{"formula": "Pt₂Au₁₃", "sg": "#2", "xc": "DFT (r2SCAN)", "volume [Å³/atom]": 17}
{"formula": "LaPd2Zn9", "sg": "I41/amd", "xc": "DFT (r2SCAN)", "density [g/cm³]": 8.12, "energy above competing phases [meV/atom]": -11, "cohesive energy [eV/atom]": 2.54, "states at Fermi level [per eV per atom]": 0.46}
{"formula": "Nb₃B₄", "sg": "#71", "case": "(001)-oriented surface", "xc": "the study of adsorption in HSE06 (starting from r2SCAN's structures)", "adsorption energy of H by HSE06 [eV]": -1.03}
{"formula": "BaHoAgS₃", "sg": "#12", "case": "(100)-oriented surface", "xc": "r2SCAN+rVV10", "surface energy [J/m2]": 0.6}